Calculated properties

r2SCAN gives a neutral carbon monovacancy in zirconium sulfocarbide MAX phase (space group P6_3/mmc) (32-site supercell) a density of states within about 0.4 eV of the Fermi level of 0.331 states/eV per atom.
PBEsol predicts that NaCl-type indium(II) telluride has a density of states within about 0.4 eV of the Fermi level of 0.424 states/eV per atom.
LAK predicts that ThCr2Si2-type barium iron arsenide (remark: doubtful) has a density of states within about 0.4 eV of the Fermi level of 0.697 states/eV per atom.
GFN1-xTB (tight binding) predicts that 1T-TiSe2 (space group P-3m1) (under -3.6% of biaxial strain in the (0001) plane) (remark: doubtful: it relaxed to a cell whose proportions differ from the given one's by over 8%) has a density of states within about 0.4 eV of the Fermi level of 0.709 states/eV per atom.
PBEsol predicts that indium-site gallium in TaInSe2 (space group P-6m2) (25% Ga substitution) has a density of states within about 0.4 eV of the Fermi level of 0.400 states/eV per atom.
PBEsol predicts that Al2CS (space group R3m) has a density of states within about 0.4 eV of the Fermi level of 0.142 states/eV per atom.
r2SCAN predicts that Sb substituting for Ge (4-fold site) in Ge3C (space group C2/m) (8.33% Sb) has a density of states within about 0.4 eV of the Fermi level of 0.137 states/eV per atom.
PBE predicts that a neutral platinum monovacancy in AuCu3-type YPt3 (32-site supercell) has a density of states within about 0.4 eV of the Fermi level of 0.562 states/eV per atom.
PBE predicts that antimony-site silicon in Ta3Sb (space group Pm-3n) (1 in every 8 substituted) has a density of states within about 0.4 eV of the Fermi level of 0.523 states/eV per atom.
r2SCAN predicts that a neutral interstitial oxygen atom in Ga2NAs (space group R3m) (28-site supercell) (remark: doubtful: the average over energy may be far from the value at the Fermi level itself, and can even change the other way) has a density of states within about 0.4 eV of the Fermi level of 0.048 states/eV per atom.
r²SCAN+D4 predicts that distrontium nitride (space group R-3m) has a density of states within about 0.4 eV of the Fermi level of 0.297 states/eV per atom.
r2SCAN gives Li8Na4Hg3Pb (space group Pm-3m) a density of states within about 0.4 eV of the Fermi level of 0.457 states/eV per atom.
PBE gives CaZrPt6 (space group P4/mmm) (remark: doubtful) a density of states within about 0.4 eV of the Fermi level of 0.634 states/eV per atom.
r2SCAN gives Sn2GeSi (space group P3m1) (remark: doubtful) a density of states within about 0.4 eV of the Fermi level of 0.116 states/eV per atom.
PBE gives Ta2WMoAl12 (space group Pmmm) (remark: doubtful) a density of states within about 0.4 eV of the Fermi level of 0.372 states/eV per atom.
PBE gives phosphorus-site arsenic in SrIrP (space group P2_13) (25% As substitution) a density of states within about 0.4 eV of the Fermi level of 0.252 states/eV per atom.
PBEsol predicts that SnSi4C3Ge2 (space group Cm) has a density of states within about 0.4 eV of the Fermi level of 0.133 states/eV per atom.
PBE gives aluminum-site germanium in ruthenium monoaluminide (space group R-3m) (1-in-16 doping, with -1.5% equibiaxial strain parallel to (111)) a density of states within about 0.4 eV of the Fermi level of 0.681 states/eV per atom.
PBE predicts that neutral manganese on the nickel site in MnNiP (space group P-62m) (27-site supercell) has a density of states within about 0.4 eV of the Fermi level of 0.611 states/eV per atom, a spin polarisation near the Fermi level of -39.57 %, a net spin moment of the cell of 23.19 μB and a largest spin moment on one atom of 2.508 μB.
LDA predicts that silicon-site tin (site 5 of 5) in Co4NiSi10 (space group R-3m) (3.33% Sn substitution) has a density of states within about 0.4 eV of the Fermi level of 0.269 states/eV per atom.
PBE predicts that Fe6PtNi (space group Fm-3m) has a density of states within about 0.4 eV of the Fermi level of 1.126 states/eV per atom, a spin polarisation near the Fermi level of -53.02 % and a largest spin moment on one atom of 2.639 μB.
r2SCAN predicts that neutral tin on the germanium site in Sn2GeSi5 (space group R3m) (32-site supercell) has a density of states within about 0.4 eV of the Fermi level of 0.045 states/eV per atom.
optB88-vdW gives neutral iridium on the silicon site (5-fold site) in LaIrSi3 (space group I4mm) (25-site supercell) a density of states within about 0.4 eV of the Fermi level of 0.351 states/eV per atom.
BLYP predicts that indium-site mercury in beta-tin-type indium monoantimonide (space group I-4m2) (doped with 12.5% mercury and biaxially strained by -1% in the (001) plane) has a density of states within about 0.4 eV of the Fermi level of 0.381 states/eV per atom.
GFN1-xTB (tight binding) gives Ge2Si4C (space group Cm) a density of states within about 0.4 eV of the Fermi level of 0.095 states/eV per atom.
LDA predicts that NbSnS4 (space group P3m1) has a density of states within about 0.4 eV of the Fermi level of 0.333 states/eV per atom.
PBEsol gives NbMoC2 (space group Pmm2) a density of states within about 0.4 eV of the Fermi level of 0.584 states/eV per atom.
LDA predicts that Si2GeC (space group P-4m2) has a density of states within about 0.4 eV of the Fermi level of 0.198 states/eV per atom.
PBE predicts that a neutral interstitial hydrogen atom in TiNbAl6 (space group C2/m) (24-site supercell) has a density of states within about 0.4 eV of the Fermi level of 0.256 states/eV per atom.
PBEsol gives fluorite-type Al2Cu a density of states within about 0.4 eV of the Fermi level of 0.287 states/eV per atom.
RPBE gives RuCoAl4 (space group R-3m) a density of states within about 0.4 eV of the Fermi level of 0.528 states/eV per atom.
r2SCAN gives a neutral nickel monovacancy in PdNiGe2 (space group Pmn2_1) (32-site supercell) a density of states within about 0.4 eV of the Fermi level of 0.295 states/eV per atom.